Computed values

half-Heusler GdNiBi was studied in DFT (r2SCAN), where its formation energy equals -0.72 eV/atom.

Mg$_4$Ag$_3$Al (P4/mmm) was studied in DFT (r2SCAN), where its formation energy equals -0.14 eV/atom.

Within DFT (r2SCAN), YBi$_2$InO$_6$ (P2$_1$/c) is found to have a formation energy of -2.03 eV/atom.

Within r2SCAN+U, Cs$_3$MnF$_6$ (I4/mmm) is found to have a formation energy of -2.97 eV/atom.

Within r2SCAN+rVV10, In$_2$Sn$_3$F$_8$ (C2/c) is found to have a formation energy of -2.20 eV/atom.

Lu$_4$Hf$_3$O$_{12}$ (P-1) was studied in DFT (r2SCAN), where its formation energy equals -3.85 eV/atom.

Ti5Co4Rh (P4/mmm) was studied in DFT (r2SCAN), where its formation energy equals -0.49 eV/atom.

Within DFT (r2SCAN), Cr$_5$Co$_6$Ru (Cmmm) is found to have a formation energy of 0.18 eV/atom.

Nb$_5$Rh$_4$Cu (P4/mmm) was studied in DFT (r2SCAN), where its formation energy equals -0.33 eV/atom.

TaIrAl$_2$ (P4/mmm) was studied in DFT (r2SCAN), where its formation energy equals -0.67 eV/atom.

C8H6S2 (P21/c) was studied in r2SCAN+rVV10, where its formation energy equals 0.07 eV/atom.

CuAu$_2$Zn (P4/mmm) was studied in DFT (r2SCAN), where its formation energy equals -0.14 eV/atom.